Relaxed structures from a DFT study of a free-standing (001) film of 6 cation layers cut from polar orthorhombic (Pca21) HfO2; polar axis c, with 2 × (O replaced by NH) on each face per 26 Å² cell, faces named by its polarization as cut

They can include metastable forms, forms that only their symmetry keeps from distorting, and reference structures, such as a clean host or a free molecule. Many lattices were held, and may come from another functional. Learned potentials proposed many of the starting structures, and made any amorphous part.

A film (4 H, 12 Hf, 4 N and 20 O atoms), relaxed in r2SCAN+rVV10:
40
Lattice="5.0147 0 0 0 5.2247 0 0 0 30.9" pbc="T T F"
H 3.453 4.342 7.016
H 2.328 3.246 7.419
N 2.966 3.943 7.821
O 0.631 1.635 7.913
Hf 1.683 0.303 8.95
Hf 4.44 2.738 9.17
O 3.338 1.082 9.633
N 0.658 4.131 9.979
O 0.679 1.496 10.497
O 3.204 3.734 10.716
Hf 4.422 0.069 11.38
Hf 1.701 2.813 11.714
O 3.118 1.401 12.221
O 0.136 3.829 12.716
O 0.514 1.146 13.042
O 2.506 3.58 13.501
Hf 4.04 2.258 13.975
Hf 1.217 4.904 14.381
O 2.814 0.895 14.813
O 4.708 3.767 15.334
O 0.146 1.221 15.659
O 2.02 4.134 16.207
Hf 3.63 0.114 16.619
Hf 0.806 2.727 17.004
O 2.425 1.529 17.408
O 4.308 3.847 17.945
O 4.76 1.165 18.324
O 1.609 3.475 18.852
Hf 3.217 2.288 19.254
Hf 0.415 4.891 19.637
O 2.053 0.88 20.129
N 3.951 3.732 20.582
O 4.44 1.138 21.114
O 1.298 4.096 21.556
Hf 2.948 5.127 21.831
Hf 5.001 2.804 22.146
N 1.756 1.53 23.091
O 3.835 3.934 23.245
H 2.341 2.251 23.529
H 1.418 0.976 23.884
